Simulation summary

Q: What does r²SCAN+D3(BJ) give for MgS4Sc2 in R-3m (on the lattice of MgAl2S4)?
A: The directionally averaged hole effective mass (harmonic mean) is 1.012 m_0.

Task: estimate the TASK result for O7P4Se in P-1 (at 8 GPa) (remark: doubtful).
Answer: directionally averaged hole effective mass (harmonic mean) 1.592 m_0

Task: estimate the HSE06+D3(BJ) result for C5H4N2O3S2 in P-1 (-3.6% biaxial strain in the (001) plane, other dimensions held) (remark: doubtful).
Answer: directionally averaged hole effective mass (harmonic mean) 1.615 m_0

Q: What does DFT (r2SCAN) give for Ca2NbO6Sc in P4/mmm (remark: doubtful)?
A: The directionally averaged hole effective mass (harmonic mean) is 1.383 m_0.

Q: What does r²SCAN+D3(BJ) give for YSeCl in Pmmn (remark: doubtful)?
A: The directionally averaged hole effective mass (harmonic mean) is 0.723 m_0.

Task: estimate the DFT (PBEsol) result for LiSbSr in P63/mmc.
Answer: directionally averaged hole effective mass (harmonic mean) 0.176 m_0, G_VRH 29.34 GPa, Young's modulus (Voigt–Reuss–Hill average) 69.13 GPa, second-order elastic constant C11 84.48 GPa and second-order elastic constant C12 15.23 GPa

Task: estimate the HSEsol result for Br2FeI2Li in C2 (+1.5% biaxial strain in the (001) plane, other dimensions held).
Answer: directionally averaged hole effective mass (harmonic mean) 3.377 m_0 and highest spin moment of any atom 3.954 μ_B

Q: What does LMBJ give for Al3As2P in I-4m2?
A: The directionally averaged hole effective mass (harmonic mean) is 0.338 m_0.

Task: estimate the DFT (r2SCAN) result for AgAlSe2O8 in C2/m (remark: doubtful).
Answer: directionally averaged hole effective mass (harmonic mean) 5.189 m_0

Q: What does BLYP+D3 give for ordered Sr0.5Ca0.5Se2 in P4/nbm?
A: The directionally averaged hole effective mass (harmonic mean) is 0.436 m_0.

Q: What does vdW-DF3-opt1 give for C11H12FIN4O3 in P1 (at 1 GPa)?
A: The directionally averaged hole effective mass (harmonic mean) is 2.083 m_0.

Q: What does r²SCAN+rVV10 give for C4HN5 in P21/c (+2.4% biaxial strain in the (010) plane, other dimensions held) (remark: doubtful)?
A: The directionally averaged hole effective mass (harmonic mean) is 6.595 m_0.

Task: estimate the DFT (r2SCAN) result for Ba3O9Sc4 in R-3 (remark: doubtful).
Answer: directionally averaged hole effective mass (harmonic mean) 1.486 m_0

Task: estimate the rVV10 result for C5H13Cl3N2Zn in P21 (remark: doubtful).
Answer: directionally averaged hole effective mass (harmonic mean) 3.295 m_0

Task: estimate the DFT-LDA result for HfSSe in P63mc.
Answer: directionally averaged hole effective mass (harmonic mean) 0.273 m_0

Task: estimate the DFT (PBEsol) result for As2Ba2Cd in Ibam.
Answer: directionally averaged hole effective mass (harmonic mean) 0.325 m_0

Q: What does DFT (PBEsol) give for Al2N5Sc2Y in R3m (remark: doubtful: the gap is so narrow that the bands may be inverted)?
A: The directionally averaged hole effective mass (harmonic mean) is 0.432 m_0.

Task: estimate the rVV10 result for C14H4Se12 in P-1.
Answer: directionally averaged hole effective mass (harmonic mean) 1.208 m_0

Task: estimate the rSCAN result for pyrochlore-type O7Sc2Si2.
Answer: directionally averaged hole effective mass (harmonic mean) 1.403 m_0

Q: What does r²SCAN+D3(BJ) give for C8H4As2 in P21/c (at 4 GPa)?
A: The directionally averaged hole effective mass (harmonic mean) is 0.699 m_0.

Task: estimate the DFT-LDA result for C24H15F6O8NS8 in P-1 (remark: doubtful).
Answer: directionally averaged hole effective mass (harmonic mean) 1.928 m_0

Q: What does DFT (PBEsol) give for ordered ZnSe0.2Te0.8 in Cm (+3% uniaxial strain along [001], other dimensions held)?
A: The directionally averaged hole effective mass (harmonic mean) is 0.178 m_0, the strain energy per atom is 6.674 meV/atom and the uniaxial stress (tension positive) is 2.750 GPa.

Q: What does GLLB-SC give for BeGa2Te4 in I-4 (-1% biaxial strain in the (001) plane)?
A: The directionally averaged hole effective mass (harmonic mean) is 0.266 m_0.

Task: estimate the DFT (r2SCAN) result for ZrO2 in P42/nmc (+0.75% shear strain between [001] and [110]) (remark: doubtful).
Answer: directionally averaged hole effective mass (harmonic mean) 1.520 m_0

Q: What does DFT (PBEsol) give for tetragonal NbO4Y (+2% biaxial strain in the (001) plane, other dimensions held) (remark: doubtful)?
A: The directionally averaged hole effective mass (harmonic mean) is 2.077 m_0.

Task: estimate the PBEsol+D3(BJ) result for C16H12O2Se9 in P-1.
Answer: directionally averaged hole effective mass (harmonic mean) 1.855 m_0

Task: estimate the MS-PBEl result for Li2Ba7Sn2P12O40 in P-1.
Answer: directionally averaged hole effective mass (harmonic mean) 4.719 m_0

Task: estimate the DFT (r2SCAN) result for CdS2Se3Zn4 in Imm2.
Answer: directionally averaged hole effective mass (harmonic mean) 0.356 m_0

Q: What does DFT (r2SCAN) give for Mg2O6TiZr in R3 (+2.4% biaxial strain in the (11-20) plane)?
A: The directionally averaged hole effective mass (harmonic mean) is 1.932 m_0, the strain energy per atom is 10.85 meV/atom and the ⟨σ∥⟩ (tension positive) is 6.732 GPa.

Task: estimate the DFT-LDA result for AsS in C2/c.
Answer: directionally averaged hole effective mass (harmonic mean) 0.529 m_0

Task: estimate the DFT-LDA result for Ba2SnTe3 in P-3m1 (remark: doubtful).
Answer: directionally averaged hole effective mass (harmonic mean) 0.654 m_0

Q: What does DFT (r2SCAN) give for BeHgSe4Zn2 in R3m (+3% uniaxial strain along [0001])?
A: The directionally averaged hole effective mass (harmonic mean) is 0.287 m_0, the strain energy per atom is 6.771 meV/atom and the uniaxial stress (tension positive) is 3.194 GPa.